SiO2 on InGaZnO4 (both amorphous), Zn atom (bonded to 5 O at 1.96 to 2.18 Å; 3.8 Å into the amorphous InGaZnO4 from the interface) in a stack by r2SCAN ΔSCF on HSE06 geometries (remark: atoms' shifts narrowly missed their lab check; one small model of the interface) -> Zn 2p binding energy shift relative to the average inside the amorphous InGaZnO4 -0.23 eV
MoOBr adsorbed on Mo(110) by detailed balance with unit sticking on optB88-vdW//rev-vdW-DF2 (remark: the same calculation in rev-vdW-DF2 missed its lab check on binding energies) -> log10 k_des(200 °C) in s⁻¹ -44.7, log10 k_des(300 °C) in s⁻¹ -33.6, log10 k_des(400 °C) in s⁻¹ -25.9
reaction [Zr(OH)4(H2O)2] + C6H8O7 ⇌ [Zr(C6H5O7)(OH)(H2O)4] + H2O in aqueous solution, ligand, in any protonation state: citrate by PBE0-D3(BJ)/SMD//B3LYP-D4 with 12 explicit outer waters (remark: not checked against measurements, and ωB97M-V/SMD's mean absolute error on binding constants is 1.8 log units) -> logarithm of the equilibrium constant (log_10 K) at 25 °C 9.1
reaction Ru(tmm)(CO)3* → Ru(CH2C(CH)CH2)(CO)3* + H* on Ru(0001) precovered with 5.0 O per nm², 1.59 nm² cell, tmm: trimethylenemethane by rev-vdW-DF2 (remark: this method missed its lab check on clean surfaces' barriers) -> ETS − EIS, with the adsorbed reactant as initial state 0.32 eV, Ea,app (from the gas-phase reactant) -2.26 eV, difference in gas-referenced transition-state energy between the covered and clean surfaces (covered − clean) 0.78 eV
a-In–Ga–Zn–O with cation ratio In:Ga:Zn = 5:1:6, hydroxyl's H at interstitial H (charge +1) by LAK on r2SCAN geometries (remark: such values missed their lab check, which had only other elements; a learned potential made the glass; some sites include a lasting rearrangement of the glass) -> absolute ²H quadrupole coupling constant C_Q, averaged over 16 sites 0.248 MHz, ²H quadrupole coupling e²qQ/h (C_Q), smallest magnitude among 16 sites 0.158 MHz, ²H quadrupole coupling e²qQ/h (C_Q), largest magnitude among 16 sites 0.305 MHz, variability (1 SD) in the magnitude of the ²H QCC (C_Q) across 16 sites 0.047 MHz, mean abs(C_Q) for ²H over the 8 sites whose O is coordinated to 2 In + 1 Zn 0.248 MHz, mean abs(C_Q) for ²H over the 5 sites whose O is coordinated to 1 In + 2 Zn 0.239 MHz
wurtzite GaN with Y on 8.33% of the cation sites, (0001) film at +3% biaxial strain, one quasi-random Ga44Y4N48 cell, single domain by LDA (remark: the same calculation in r2SCAN+rVV10 missed its lab check) -> d33,eff of a clamped film along the film normal 5.53 pm/V
rutile SnO2 [P42/mnm], F incorporated on the O sublattice (FO), charge +1, no free-carrier scattering, 1e20 defects/cm³ by HSE06 (partly with r2SCAN force constants) + T-matrix and Boltzmann transport (remark: the same calculation in r2SCAN missed its lab check on dopants that give free carriers) -> mean inverse phonon lifetime at 1.5 THz from the defect mass difference alone 0.00044 ns⁻¹, mean inverse phonon lifetime at 2 THz from the defect mass difference alone 0.0013 ns⁻¹, mean inverse phonon lifetime at 3 THz from the defect mass difference alone 0.0054 ns⁻¹, mean inverse phonon lifetime at 4 THz from the defect mass difference alone 0.023 ns⁻¹, mean inverse phonon lifetime at 6 THz from the defect mass difference alone 0.61 ns⁻¹, mean inverse phonon lifetime at 8 THz from the defect mass difference alone 5.6 ns⁻¹
amorphous Si3N4, surface groups: 4.3 NH2/nm² + 4.3 NH/nm², reaction N-H* + Ru(EtCp)(dmpd) → N-Ru(dmpd)* + EtCpH (Ru(EtCp)(dmpd) = (2,4-dimethylpentadienyl)(ethylcyclopentadienyl)ruthenium) at a full inhibitor layer of butanal (bound by butanal → C4H8O*; 0.9 per nm²), 1.16 nm² cell, gas at 10 Pa by transition-state theory on rev-vdW-DF2//r2SCAN+rVV10 (remark: not checked against measurements; crowded by its periodic images; its edge-sharing tetrahedra may be unusually reactive; one patch of a glass that a learned potential made; the slab has a lower form; with estimated vibrations) -> log10 of the forward rate constant from the adsorbed state (s⁻¹) at 250 °C -6.6
gas-phase dissociation VCl3(OEt) → VCl3 + OEt by r2SCAN-D4//ωB97X-D3(BJ) (remark: not checked against measurements; a structure keeps a stray imaginary mode) -> energy required to break the bond at T = 0 K 3.51 eV
TiO2 in its rutile form, (001) film at +3% biaxial strain, space group I-4, the ideal rutile cell's axes a ≤ b by PBEsol (remark: the same calculation in PBEsol on the r2SCAN+rVV10 structure missed its lab check) -> high-frequency dielectric constant along a 6.45, ε^∞_bb 6.45, c-axis electronic dielectric constant 8.38
[TiF(OH)(H2O)4]²⁺(aq) + HF(aq) ⇌ [TiF2(H2O)4]²⁺(aq) + H2O by ωB97M-V/C-PCM//B3LYP-D4 with no outer waters (remark: not checked against measurements, and ωB97M-V/SMD's mean absolute error on binding constants is 8.1 log units) -> logarithm of the equilibrium constant (log_10 K) at 25 °C -0.5
gaseous ReO2(NMe2), name: (dimethylamido)dioxorhenium by ωB97M-V without VV10//ωB97X-D3(BJ) (remark: not checked against measurements) -> isotropic static electronic polarizability 12.0 Å^3
interstitially incorporated C close to where the SiO2 film meets the 4H-SiC(11-20) substrate, 2.2 Å into the amorphous SiO2 from interface 1, bonded to 1 O + 1 Si at charge +2, bonded to 1 O + 2 Si at charge -2 by HISS (remark: one site in one model; includes a wider rearrangement of the stack; not converged with the cell's size; the same calculation in HSE06 missed its lab check) -> effective electron correlation energy, U_eff, of the defect in charge state -1 1.04 eV
gaseous Cu(C14H28N3OS)2 (C14H28N3OS has SMILES CC(C)N(C(=O)N=C([S-])N(C(C)C)C(C)C)C(C)C), from the crystal with space group P-1, 1 formula unit per primitive cell by rev-vdW-DF2 -> net dipole moment 0.00 D, mean r(Cu–O) 1.941 angstrom, mean r(Cu–S) 2.271 angstrom
benzotriazole adsorbed on fluorinated α-Al2O3(0001), with 15.3 bridging F per nm², coverage 0.73 per nm², intact by r2SCAN+rVV10 -> smallest interatomic distance between non-bonded adsorbate N and surface F atoms 2.89 angstrom
first transition state in the aqueous cleavage of the Ge-O bond of Ge(OGeH3)(OH)2-OGeH3 (a cluster model of GeO2) by H2O2 (keeping its O-O bond), 3 further explicit waters, etchant at 1 mol/L, associative path; at this point: Ge-O forms and 3 H transfers by ωB97M-V/SMD//B3LYP-D4 -> Wiberg bond index of the Ge–O bond to the leaving group 0.70, IAO charge on the central Ge atom 1.69 e, IAO charge on the leaving O -0.91 e, Wiberg index for the partially formed Ge-O bond 0.47
aqueous cleavage of the Si-O bond of Si(OH)3-OAl(OH)3⁻ (a cluster model of a silicate of Al) by HF, 3 further explicit waters, etchant at 1 mol/L, associative path by LC-ωPBE-D3(BJ)/SMD//B3LYP-D4 (remark: this method missed its lab check; includes the metal's uptake of water; the metal may hold too few waters; forms with a further bridge, which can be much lower, were left out) -> Gibbs free energy change from the separated reactants to the product complex at 25 °C 8.2 kJ mol⁻¹
surface reaction SiClOC(CH3)(CHC(CH3)(O))(ads) → SiOC(CH3)(CHC(CH3)(O))(ads) + Cl(ads) on IrSi(011) with Si termination (b < a < c setting) by rev-vdW-DF2 (remark: not checked against measurements) -> ΔE_rxn (species adsorbed separately) 0.39 eV
low-density non-crystalline InGaZnO4 (mass density 5.24 g/cm³), O atom (neighbours Ga at 1.81 Å (which has 4 O), Zn at 1.86 Å (4 O), In at 2.07 Å (6 O)), defect-free, quenched sample 1, 1 eV broadening, energy scale calibrated to ZnO's measured peak by r2SCAN with a full core hole (remark: not checked against measurements; a learned potential made the glass) -> O K-edge XANES peak height (absolute cross section, peak 1 of 2) 1.29 Mb, O K-edge absorption cross section at the 2nd of 2 peaks 0.73 Mb
MoSi2 [I4/mmm], self-supporting film (orientation (110), thickness 0.45 nm), 2 atomic layers by r²SCAN -> g(EF), electronic density of states per atom at the Fermi level 0.555 states/(eV atom)
C [Fd-3m], substitutional Bi (BiC), charge +1, no free-carrier scattering, 1e20 defects/cm³ by PBEsol (partly with r2SCAN force constants) + T-matrix and Boltzmann transport (remark: the same calculation in r2SCAN missed its lab check on dopants that give free carriers; from a small supercell, whose images affect the defect strongly) -> avg. phonon-defect relaxation rate 1/τ_def (f = 4 THz) 130 ns⁻¹, avg. phonon-defect relaxation rate 1/τ_def (f = 6 THz) 250 ns⁻¹, avg. phonon-defect relaxation rate 1/τ_def (f = 8 THz) 73 ns⁻¹, avg. phonon-defect relaxation rate 1/τ_def (f = 12 THz) 62 ns⁻¹, avg. phonon-defect relaxation rate 1/τ_def (f = 16 THz) 110 ns⁻¹, avg. phonon-defect relaxation rate 1/τ_def (f = 24 THz) 110 ns⁻¹
RhPb [P6/mmm] by PBEsol (remark: the lattice has imaginary phonons at 295 K in one or more functionals) -> unit-cell edge length a 5.6628 angstrom, unit-cell parameter c 4.4428 angstrom [lab value: a = 5.678, c = 4.428 Å (CoSn type, X-ray diffraction)]
otherwise H-terminated Ge(001)-(2×1), reaction SiH4(g) → SiH3* + H* (dissociative adsorption) at the two atoms of one dimer (bare Ge and bare Ge), 2.56 nm² cell by transition-state theory on RPBE//r2SCAN+rVV10 (remark: r2SCAN+rVV10 missed its lab check on barriers) -> common logarithm of the barrier-crossing frequency per free site, in s⁻¹, from the gas at 1 Torr and 300 °C -3.5, common logarithm of the barrier-crossing frequency per free site, in s⁻¹, from the gas at 1 Torr and 400 °C -2.5, common logarithm of the barrier-crossing frequency per free site, in s⁻¹, from the gas at 1 Torr and 500 °C -1.7
abstraction Al(CH3)2Cl(g) + H(g) → Al(CH3)2(g) + HCl(g) by ωB97X-D3(BJ) -> entropy of reaction at 298 K and 1 bar 34.1 J/(mol K), change in zero-point energy on reaction 10.7 kJ mol⁻¹
sphalerite-type GaN with Nd occupying 16.7% of the cation sublattice, stress-free, one quasi-random Ga40Nd8N48 cell by PBEsol (remark: not checked against measurements) -> ΔE relative to wurtzite 40.1 meV per formula unit
isolated neutral Pd–Cs diatomic system, lowest electronic state found, head-on collision, by centre-of-mass energy by scalar-relativistic MP2 (remark: not checked against measurements; less sure, as one determinant describes the pair poorly) -> r_min at 1000 eV 0.726 angstrom
tetragonal ZrO2, As incorporated on the O sublattice (AsO) by HSE06 (remark: not checked against measurements) -> max. stable charge state q 7 e, lowest stable charge state q -1 e
a-In-Zn-O (cation ratio In:Zn = 1:1), O atom (bonded to 1 In and 3 Zn; 2.77 Å from the defect) at an O vacancy (charge +2; the missing O was bonded to 1 In and 3 Zn; nearest metals Zn at 2.0 Å, Zn at 2.2 Å, Zn at 2.5 Å, In at 2.6 Å and Zn at 3.4 Å) by r²SCAN (remark: such values missed their lab check; a learned potential made the glass) -> ¹⁷O QCC (C_Q) -2.45 MHz, η (EFG) 0.58
H-loss channel forming SnH⁻ in DEA to gaseous SnH2 by B2GP-PLYP-D3(BJ)//ωB97X-D3(BJ) (remark: not checked against measurements) -> thermochemical threshold Eth(0 K) 1.41 eV
an extra Y atom in amorphous Al2O3, charge +3, mean over cells by HSE06 on r2SCAN geometries (remark: not checked against measurements; a learned potential made the glass; a lower path may be missing) -> migration barrier over 10 Å from the lowest-energy site 4.90 eV
NiSrSi3 [I4mm], r2SCAN structure by LAK -> product of bulk resistivity and electron mean free path for current along a, with constant mean free path 13.6 ×10⁻¹⁶ Ω m², c-axis ρ₀λ figure of merit in the constant-mean-free-path approximation 22.3 ×10⁻¹⁶ Ω m², constant-mean-free-path ρλ (harmonic mean over the three principal axes) 15.6 ×10⁻¹⁶ Ω m²
BaSb2 [P21/m], r2SCAN structure, axes b < a < c by r2SCAN + Boltzmann transport with a constant mean free path (remark: not checked against measurements; without dispersion, so weakly bound layers or chains may lie too far apart; its Fermi surface is small, so slight doping could change this greatly) -> orbital magnetoresistance with the field perpendicular to the current (three-axis average, field × mean free path = 100 T nm) 5.9 %, orbital magnetoresistance with the field perpendicular to the current (three-axis average, field × mean free path = 1000 T nm) 180 %, orbital magnetoresistance with field parallel to current (average of three axes, B times mean free path = 100 T nm) 2.4 %, orbital magnetoresistance with field parallel to current (average of three axes, B times mean free path = 1000 T nm) 25 %